Calculations on a two-dimensional (2D) nanosheet of ordered GeS₀.₅Se₀.₅ [Pmc2₁] (number of layers: 1) with rev-vdW-DF2 yield an electron band mass of 0.28 mₑ.
Calculations on the (010) surface of MgZn3O4 [Cm] (4.9 Å film) with r2SCAN yield an E_vac − E_VBM of 5.89 eV.
With LDA, we obtain for the ordered Sn₀.₂₅Si₀.₂₅Ge₀.₅(100) surface [C2/m] (film thickness: 6.8 Å, termination: H) an electron affinity χ of 4.34 eV.
Calculations on a neutral Si-on-Ge antisite in GeSiO4 [I41md] (48-atom cell, from the pure elements) with PBE+D3(BJ) yield a defect formation energy of -3.12 eV.
Calculations on V substituting for Mo in MoRu3 [P63/mmc] (16.7% V) with r²SCAN+SOC yield a DOS within ~0.4 eV of EF of 1.005 states/eV per atom.
With B3LYP, we obtain for Al₄In₂P₃As₃ [Cm] (remark: doubtful: it includes the strain energy of another functional's geometry) a mixing energy relative to In₂PAs and Al₂PAs in the Cm structure of 20.47 meV atom⁻¹.
Calculations on a (101̄0)-oriented film of cadmium monoxide (CdO) (slab thickness of about 12 Å) with r2SCAN yield an electron affinity χ of 5.24 eV.
With r2SCAN, we obtain for Ba₂YScSe₅ [Cmc2₁] a formation energy from the elements of -2.23 eV per atom.
Calculations on Sn3SiC4 [P-43m] with PBEsol yield a static dielectric constant of 13.2.
With PBE, we obtain for a neutral vacancy on the N sublattice (site 5 of 16) in ordered Si₂.₂₅Ge₀.₇₅N₄ [P1] (supercell size: 28 atoms) a calculated widest DOS gap near the Fermi level EF of 1.466 eV and a calculated E_LUMO − E_HOMO of 0.237 eV.
With r²SCANh, we obtain for O-site F (site 4 of 5) in titanium orthosilicate (TiSiO₄) [C2] (F doping level: 12.5%) a calculated widest DOS gap near the Fermi level EF of 4.091 eV, a calculated E_LUMO − E_HOMO of 1.116 eV, a total magnetic moment per cell of 1 Bohr magnetons and a maximum site-projected spin moment of 0.488 Bohr magnetons.
Calculations on the Ge₂SiC₃(010) surface [Cm] (6.4-Å-thick slab) with MACE-MPA-0 (machine-learned potential) yield a specific surface energy of 0.85 J/m^2.
With PBEsol, we obtain for TiVSi₂ [Cmmm] a formation energy from the elements of -0.49 eV per atom.
Calculations on AlInO3 [R3c] with WC (remark: doubtful: it includes the strain energy of another functional's geometry) yield a formation energy from the elements of -2.36 eV per atom.
With PBE+D2, we obtain for the (110) surface of zinc-blende SiGe [F-43m] (7.9 Å film, hydrogen-capped) an electron affinity χ of 3.33 eV.
Calculations on O substituting for N in rock-salt ScN [Fm-3m] (1 in 16) with PBE yield an a of 4.513 Å, an average distance from the impurity site to the 6 nearest atoms of 2.295 Å and a relative variation of the volume per atom of -0.287 %.
With EAM (force field), we obtain for iron palladium (FePd) [R3̄m] a wavenumber of the lowest-lying optical phonon at the Brillouin zone centre (negative if imaginary) of 106.4 cm⁻¹.
Calculations on a neutral Ge interstitial in Ge3N4 [I-43d] (28-atom cell) with r2SCAN yield a calculated E_LUMO − E_HOMO of 0.445 eV.
With PBEsol, we obtain for the ScZrGa₂Ge₂(010) surface [Amm2] (5.8-Å-thick slab) a work function Φ of 3.87 eV.
With PBE, we obtain for ordered NaPt₂Se₁.₅S₁.₅ [Cm] (remark: doubtful) an electron band mass of 0.37 mₑ.
Calculations on ScNbSe2Te2 [Pmn21] with PBE+D3(BJ) yield a calculated Eg of 0.00 eV.
With r2SCAN, we obtain for the Cs₂MoTlF₆(110) surface [Fm3̄m] (10.1-Å-thick slab) a maximum site-projected spin moment of 1.694 Bohr magnetons.
Calculations on PtAgCuZn [Pmm2] with PET-MAD-S 1.6 (machine-learned potential) yield a mean atomic volume of 14.5 Å^3/atom.
Calculations on Hf2Ti3MoN6 [Cm] with r2SCAN yield a mean atomic volume of 10.4 Å^3/atom.
With vdW-DF, we obtain for the β-GaAlO₃(100) surface [C2/m] (11.8-Å-thick slab) an E_vac − E_VBM of 7.02 eV.
Calculations on neutral antisite C on the Si sublattice in ordered Ge₀.₅Si₀.₅C [R3m] (supercell size: 28 atoms) with PBEsol yield a mean radial displacement of the defect's first coordination shell (positive outward) of -0.226 Å and a maximum host-atom displacement Δr_max of 0.234 Å.
With PET-MAD-S 1.6 (machine-learned potential), we obtain for the orthorhombic palladium monosilicide(001) surface (6.2-Å-thick slab) a specific surface energy of 1.59 J/m^2.
With LDA, we obtain for the ordered Mg₀.₅Zn₀.₅Se(112̄0) surface [R3m] (6.1-Å-thick slab) an E_vac − E_VBM of 5.90 eV.
With vdW-DF-C09, we obtain for AuCu₄ [R3̄m] a DOS within ~0.2 eV of EF of 0.288 states/eV per atom.
Calculations on Ti₃Nb₃Bi₂ [R32] with PBEsol yield a calculated Eg of 0.00 eV.
Calculations on the (100) surface of ZrO2 [P42/nmc] (3.6 Å film) with HSE06@PBE yield a calculated min. direct gap of 5.518 eV. Experimentally, ZrO2 (tetragonal, P42/nmc) has a smallest direct gap of 5.87 eV (film, nanostructure, 5 nm layers in Al2O3 nanolaminate, Al2O3 absorption subtracted, optical transmission and reflection).
With r2SCAN, we obtain for MgCu5S6 [Cm] a DOS within ~0.4 eV of EF of 0.736 states/eV per atom.